Sr5Co2MoO10 (I4/mmm) | DFT (r2SCAN) | calculated band gap on the k-point mesh, which may exceed the true gap (0 if below 0.1 eV): 0.00 eV